formula	space group	theory	net magnetization [Bohr magnetons per atom]
CrTiZrN3	I4mm	DFT (r2SCAN)	0.41